DFT results

We ran PBEsol on In<sub>2</sub>GaAlO<sub>6</sub> [#187] (uniaxial strain ε = +0.8% along [0001]) and found that its electron effective mass is 0.23 m0.